Formula  Symmetry  System  Functional  Computed band gap E_g [eV]
Mg₂YSbO₆  R3  in the Mg₂YBiO₆ lattice  DFT (LDA)  3.26
Ca2Rh3Zn  R-3m  -  hybrid DFT (HSE06)  0.00